DFT results

| Compound | Space group | Theory | Atomic volume [Å^3/atom] |
|---|---|---|---|
| GaIrS3 | Cmc2_1 | r2SCAN+rVV10 | 19 |